compound	symmetry	theory	remark	electronic density of states near the Fermi level (within about 0.2 eV) [states/eV per atom]
In5Sn2	C2/m	GAM	doubtful	0.470